DFT results

With r2SCAN+rVV10, we obtain for RbLiSb2Se4 (Cmcm) a VBM-referenced center of mass of the occupied Se 4p partial DOS of -2.53 eV.

With r2SCAN, we obtain for orthorhombic MnNiGe (Pnma) a Mn 3d PDOS per atom integrated over occupied states of 5.7, a DOS-weighted average of E − EF over occupied Mn 3d states of -3.00 eV, a Ni 3d PDOS per atom integrated over occupied states of 8.9, a DOS-weighted average of E − EF over occupied Ni 3d states of -2.34 eV, a Ge 4s PDOS per atom integrated over occupied states of 1.5 and a DOS-weighted average of E − EF over occupied Ge 4s states of -9.86 eV.

With r2SCAN shifted to the HSE06 gap, we obtain for UMoO6 (uranium molybdenum oxide) (No. 14) a long-wavelength refractive index of 1.98, a high-frequency relative permittivity of 3.94, a refractive index at a wavelength of 589 nm of 2.04, a birefringence Δn at long wavelengths of 0.018, a 589 nm birefringence of 0.034 and an Abbe's number of 23.

With r2SCAN, we obtain for La2MnIr4P3 (P-4m2) a La 5d PDOS per atom integrated over occupied states of 2.3, a DOS-weighted average of E − EF over occupied La 5d states of -3.33 eV, a La 4f PDOS per atom integrated over occupied states of 0.2, a DOS-weighted average of E − EF over occupied La 4f states of -2.38 eV, a Mn 3d PDOS per atom integrated over occupied states of 5.6 and a DOS-weighted average of E − EF over occupied Mn 3d states of -3.07 eV.

With r2SCAN with spin–orbit coupling, we obtain for Li4Al3Ge3O12I (P-43n) a r2SCAN-calculated gap including spin-orbit effects of 3.67 eV.

With r2SCAN, we obtain for AcC2 (actinium carbide) (No. 139) an absorptive part of the interband relative permittivity at 0.5 eV of 9.8, an absorptive part of the interband relative permittivity at 0.75 eV of 5.1, an absorptive part of the interband relative permittivity at 1 eV of 2.0, an absorptive part of the interband relative permittivity at 1.25 eV of 1.2, an absorptive part of the interband relative permittivity at 1.5 eV of 0.78 and an absorptive part of the interband relative permittivity at 2 eV of 0.47.

Calculations on Bi5O7I (Ibca) with r2SCAN+rVV10 yield a hole effective mass along a of 1.4 m_e, a hole effective mass along the b axis of 1.5 m_e and a c-axis hole mass mh,c of 2.6 m_e.

Calculations on K2UNp2S6 (C2/m) with r2SCAN+rVV10 shifted to the HSE06 gap yield a long-wavelength refractive index of 2.27, a high-frequency relative permittivity of 5.13, a refractive index at a wavelength of 589 nm of 2.67, a birefringence Δn at long wavelengths of 0.426, a 589 nm birefringence of 1.001 and an E_onset (direct absorption, α = 1/μm) of 2.16 eV.